DFT results

Co5NiGa6 (Cmmm), (010) surface, 12.0 Å film by r2SCAN meta-GGA (remark: doubtful) => net magnetization 0.23 μB/atom
Bi1 F2 Sr2 (I4/mmm, No. 139), neutral bismuth interstitial, 25 atoms per supercell by HSE06 hybrid DFT => DOS within ~0.4 eV of E$_F$ 0.119 states/eV per atom
Fe2 Ni1 Pd1(100) surface (I4/mmm, No. 139), thickness t = 7.2 Å by rMS-RPBEl => DOS within ~0.2 eV of E$_F$ 0.827 states/eV per atom, spin polarisation of the electronic states near the Fermi level -66.39 %, largest on-site spin moment 3.138 μ_B
Ge2 Nb1 Sc2 Ti1 (P-4m2, No. 115) by PET-OMAD-S (machine-learned potential) => mean atomic volume 18.2 Å^3/atom